DFT results

| Crystal | Symmetry | System | Method | Remark | Result |
|---|---|---|---|---|---|
| TlPd2Y5 | Cmcm, no. 63 | - | r²SCAN | - | net spin moment 0.13 μB/atom |
| GaAs doped with Zn to 2×10¹³ cm⁻³ at a strain of +0.3% | - | - | VASP (PBEsol) | - | E_B 21.4 meV; square root of the mean-square radius 4.54 nm; impurity freeze-out temperature 31.6 K |
| ZrSeS2 | P2_1/m, no. 11 | - | rev-vdW-DF2 | - | E_form -1.27 eV atom⁻¹ |
| ZrN on 1.8 nm HfO2 and 0.7 nm SiO2, cap plane with 1 Al and 2 Zr, oxygen plane with 3 vacant, contact plane with 4 vacant | - | - | PBE | - | ideal work of adhesion 8.36 J/m² |
| MgIrP | Pnma | (112) surface | PET-MAD, on a structure that it relaxed and DFT didn't | - | ΔE_ads of H* (MLFF energy, MLFF-optimised geometry) -0.48 eV; adsorption energy E_ads of OH (structure optimized and energy computed with a machine-learning interatomic potential) -1.28 eV; ΔE_ads(H) − ΔE_ads(OH) (MLIP energies, MLIP-relaxed geometry) 0.80 eV |
| Ta3S2 | P2/c, no. 13 | - | r²SCAN | - | E_form -0.84 eV atom⁻¹ |
| Sn3Rh2Mg | R3m, no. 160 | - | r²SCAN | - | E_form -0.46 eV atom⁻¹ |
| HfO2: monoclinic HfO2 with 1 Ag, 2 N and 1 H added, and 3 O removed, structure e7799b | - | - | Our DFT code (PBEsol) | - | ΔE vs. initial structure -0.17 eV |
| AgBaSF | Cmme, no. 67 | - | r²SCAN | - | theoretical density 5.51 g/cm3; energy relative to the most stable decomposition products -35 meV atom⁻¹; crystal binding energy relative to isolated atoms 4.45 eV atom⁻¹ |
| Ca2Li2O3 | R-3m, no. 166 | - | PBE0 | - | net spin moment 0.00 μB/atom |
| Si_(1−x)Ge_x (x = 20%) doped with 10^19.15 cm⁻³ Ga and grown at 700 °C | - | - | HSE with exchange set by host (25% Si, 33% Ge) | an upper limit | log10 of the compensating charge concentration in cm⁻³ 12 |
| TaOCl2 | C2/m, no. 12 | - | HSE06+D3 | - | net spin moment 0.00 μB/atom |